Calculated properties

Formula & Symmetry & System & Functional & Remark & Result \\
\hline
orthorhombic CuFe$_{2}$S$_{3}$ & Pnma & - & GGA-PBEsol & - & lattice constant a 5.857 Å; lattice constant b 9.593 Å; lattice constant c 6.249 Å \\
monoclinic Mg$_{3}$Cd$_{2}$HgS$_{6}$ & Cm & $\mathrm{V_{Cd}}^{0}$ (site 2 of 2), 36-atom cell, from the pure elements & revTPSS & doubtful: it includes the strain energy of another functional's geometry & formation energy 4.07 eV \\
tetragonal Mg$_{2}$WRh$_{3}$ & P4/mmm & $\mathrm{Zn_{Mg}}$, 1 in 8 & HSE & - & substitution energy 0.00 eV \\
tetragonal Zr$_{4}$Cu$_{3}$ & I4/mmm & (110) facet, 11.4 Å film & EAM (force field) & - & surface energy 1.24 J/m² \\
YSn$_{3}$ & - & slab cut parallel to the (111) plane, about 11 Å thick, with Ga for the outermost Sn & r²SCAN & - & work function 3.77 eV \\
monoclinic Fe$_{2}$Co$_{2}$Al$_{7}$ & C2/m & (100) facet, 8.9 Å film & GGA-PBEsol & - & density of states within about 0.2 eV of the Fermi level 0.526 states/eV per atom; largest spin moment on one atom 2.630 μB \\
Cu7Si & Fm-3m & Ga substituting for Si, 1 in 4 & GGA-PBEsol & - & density of states within about 0.4 eV of the Fermi level 0.291 states/eV per atom \\
Mn2FeGeN & I4/mcm & Si substituting for Ge, 1 in 8 & PBEsol+DMFT & - & largest lasting moment of a d shell in the paramagnet 0.961 μB; largest instantaneous moment of a d shell 2.180 μB \\
InSe$_{2}$ & - & $\mathrm{V_{Se}}^{0}$ (next to 3 In) in a sheet, 24-atom cell & r²SCAN & - & height between the outermost atoms 8.494 Å; mean outward shift of the defect site's first shell of neighbours 0.205 Å; largest shift of a host atom 0.335 Å \\
Sc$_{6}$SiSe$_{5}$ & - & slab cut parallel to the (010) plane, about 12 Å thick ({110} on the underlying cubic axes), with Y for the outermost Sc & LDA & - & density of states within about 0.2 eV of the Fermi level 0.562 states/eV per atom \\
LaPd4Sn2 & I4/mcm & (101) surface, 14.6 Å film & GGA-PBEsol & - & surface energy 1.32 J/m² \\
monoclinic Al$_{3}$B$_{2}$P$_{4}$As & Cm & (010) facet, 5.3 Å film & LDA & doubtful: it includes the strain energy of another functional's geometry & surface energy 1.18 J/m² \\